Simulation summary

orthorhombic PdNiFe₂ (Cmmm) by PET-OMat-S (machine-learned potential) → compression modulus 160 GPa
monoclinic Al₂MgBa₂As₄ (C2/m) by PET-OMAD-S (machine-learned potential) (remark: without LO-TO splitting) → highest Γ-point phonon frequency 365 1/cm